Simulation summary

PBEsol predicts that AlZn [P-6m2] has a D(E) averaged from about 0.2 eV below to about 0.2 eV above EF of 0.352 states/eV per atom and an average Fermi velocity of 14.68 10⁵ m/s.

RPBE gives In2CTe [R-3m] (under an applied pressure of 1 GPa) a D(E) averaged from about 0.2 eV below to about 0.2 eV above EF of 0.324 states/eV per atom and an average Fermi velocity of 8.137 10⁵ m/s.

PBE gives Cr2Nb3N5 [C2/m] (under biaxial strain of +3.6% in the (100) plane) a D(E) averaged from about 0.2 eV below to about 0.2 eV above EF of 0.520 states/eV per atom, a spin polarization near EF of 18.15 %, a largest atomic spin magnetic moment of 2.235 μ_B, an E_strained − E_unstrained of 36.34 meV/atom and an average in-plane stress (σxx + σyy)/2 (tensile > 0) of 14.94 GPa.

r²SCAN predicts that Zr2GeSn [P3m1] has a D(E) averaged from about 0.2 eV below to about 0.2 eV above EF of 0.664 states/eV per atom.

LDA predicts that NiAs-type nickel(II) telluride [P63/mmc] (remark: doubtful) has a D(E) averaged from about 0.2 eV below to about 0.2 eV above EF of 0.590 states/eV per atom and an average Fermi velocity of 4.666 10⁵ m/s.

PBEsol predicts that SnGaSbS4 [I-4m2] has a D(E) averaged from about 0.2 eV below to about 0.2 eV above EF of 0.238 states/eV per atom.

r²SCAN gives Nb3W [P4/mmm] ((100)-plane biaxial strain: +1.6%, cell clamped out of plane) a D(E) averaged from about 0.2 eV below to about 0.2 eV above EF of 1.136 states/eV per atom, an E_strained − E_unstrained of 11.35 meV/atom and an average in-plane stress (σxx + σyy)/2 (tensile > 0) of 6.367 GPa.

PBE gives BiCrSrBaS6 [F-43m] a D(E) averaged from about 0.2 eV below to about 0.2 eV above EF of 0.919 states/eV per atom, a spin polarization near EF of 56.13 % and a largest atomic spin magnetic moment of 1.991 μ_B.

PBEsol gives MoW [Cmme] a D(E) averaged from about 0.2 eV below to about 0.2 eV above EF of 0.549 states/eV per atom.

r²SCAN gives SrTi2ZrO6 [P4/mmm] (at 16 GPa) a D(E) averaged from about 0.2 eV below to about 0.2 eV above EF of 0.450 states/eV per atom and a largest atomic spin magnetic moment of 0.000 μ_B.

LDA gives Hf2ZrTi2N5 [I4/mmm] (+1.5% biaxial strain in the (001) plane) a D(E) averaged from about 0.2 eV below to about 0.2 eV above EF of 0.408 states/eV per atom.

PBE predicts that eta-InCu2 [P63/mmc] has a D(E) averaged from about 0.2 eV below to about 0.2 eV above EF of 0.215 states/eV per atom.